## [IrCl2(H2O)4]⁺(aq), singlet octahedral complex
ωB97M-V/SMD//B3LYP-D4 with no outer waters results
E_HOMO: -9.437 eV
orbital energy of the possibly diffuse LUMO: 0.162 eV
implicit solvation energy: -371.0 kJ/mol
dipole moment about the center of mass: 4.62 D

## one Ar atom on free-standing graphene with a single C vacancy
RPBE-D3(0) on r2SCAN+rVV10 geometries results
remark: r2SCAN+rVV10 missed its lab check on the few such cases measured
adsorption energy at the physisorption minimum (negative for binding): -0.081 eV

## gallium arsenide, substitutional Cu on the Ga site, most stable configuration of each charge state
DFT-r2SCAN results
lowest eigenvalue of the elastic dipole tensor in charge state -1, with the Fermi level at the VBM (positive for lattice expansion): -5.4 eV
intermediate principal value of the elastic dipole tensor (positive = expansive) for charge state -1, Fermi level at the VBM: -1.0 eV
maximum eigenvalue of the elastic dipole tensor Pij for q = -1 and EF = E_VBM (positive = expansive): -1.0 eV

## CHOH on Mo(110) with 5.3 preadsorbed Br atoms per nm², surface cell area 1.12 nm²
rev-vdW-DF2 results
remark: the layer rearranges into a higher form than its reference, and a lower one may exist; an adsorbed state may be short-lived
adsorbate net charge from Bader charge analysis: -0.65 e
adsorption-induced work function shift Δφ: 0.05 eV
highest-frequency harmonic mode of the adsorbate: 3577 cm-1

## free-standing wurtzite (P6_3mc) AlN(10-10) slab with 6 cation layers, cell: 2×1, cell area: 31 Å², H2O uptake: 2 per face per cell
r2SCAN+rVV10 results
remark: not checked against measurements
ratio of mid-film to bulk polar displacement along the bulk polar direction: 100 %
magnitude of the cation off-centring relative to the anions, parallel to the surface, at the centre of the film: 0.588 angstrom
absolute value of the out-of-plane polar displacement u_OOP (cations relative to anions, slab centre): 0.000 angstrom

## α-cristobalite SiO2(101) with 4.9 single silanols per nm², reaction O-Mo(NtBu)2(NMe2)* + H → O-Mo(NtBu)2* + HNMe2 (ligand's removal by a hydrogen atom; following O-H* + Mo(NtBu)2(NMe2)2 → O-Mo(NtBu)2(NMe2)* + HNMe2; the grafted Mo is bonded to one O of the surface), 1.63 nm² cell
ωB97M-V//r2SCAN+rVV10 results
remark: not checked against measurements
reaction energy after desorption of the gaseous product, relative to the separated reactants: -0.97 eV
reaction energy excluding product desorption (separated reactants to adsorbed products): -2.48 eV
energy required to desorb the gaseous product: 1.51 eV

## one platinum atom incorporated on the aluminum sublattice in the outermost plane of the aluminum-terminated (100) face of RuAl
r2SCAN+rVV10 on rescaled rev-vdW-DF2 geometries results
remark: the same calculation in rev-vdW-DF2 missed its lab check on pure metals
ΔE_sub (Pt from Pt(s), Al to Al(s)): 1.50 eV
E_segr from a like site at 5.8 Å depth to this site (negative if exothermic): -0.51 eV

## Ba-substituted polar orthorhombic ZrO2 with Ba on 3.12% of cation sites and 1.56% of the O sites vacant to compensate it, film orientation (001), biaxial strain +1%, one Zr31BaO63 SQS, switching path: uniform, polar ↔ spacer layer swap
r2SCAN+rVV10 results
anion switching displacement relative to the cations (mean): 0.513 angstrom
Z* of an anion averaged over its travel: -1.93 e

## H at the Ir(111)/TiN(111) coincidence interface with N-terminated TiN, areal solute density 1/1.02 nm⁻², commensurate 16:13 surface cells, θ = 13.9°, ε(TiN) = 0.8%, 0.8%
RPBE results
remark: not checked against measurements; an idealized interface, with no sites tried inside the TiN
minimum segregation energy over all sites, relative to an interstitial site in bulk Ir (negative if bound): -1.01 eV

## Al in place of one Ni atom 4.4 Å below the Ni-terminated δ-Ni2Si(100) surface, axes b < a < c
rev-vdW-DF2 results
remark: this method missed its lab check on pure metals; the clean slab may be magnetic
incorporation energy of Al in place of Ni with respect to crystalline Al and ferromagnetic crystalline Ni: 0.65 eV

## [Fe(OH)4]²⁻(aq), tetrahedral, quintet
ωB97M-V/SMD//B3LYP-D4 with no outer waters results
partial charge on Fe from IAO population analysis: 1.33 e
mean IAO partial charge on the OH ligands: -0.83 e
net atomic charge of the most positive H from IAO population analysis: 0.359 e
Fe atomic spin density: 3.72

## short-circuited IrAl(001)/Al0.67Sc0.33N(0001)/IrAl(001) capacitor with a wurtzite film and Ir-terminated electrodes, IrAl of CsCl structure type constrained to the film's in-plane cell, ordered alloy 8 cationic layers thick with minority cations along zigzag chains, one domain, sharp interfaces
r2SCAN+rVV10 results
remark: not checked against measurements; the electrode is strained by up to 5.7%
through-thickness electric field in the film (positive along P, negative against it): -2.7 MV/cm